First-principles data

Sc5InGe2 (I4/mcm); r²SCAN; net magnetic moment: 0.0 μB per atom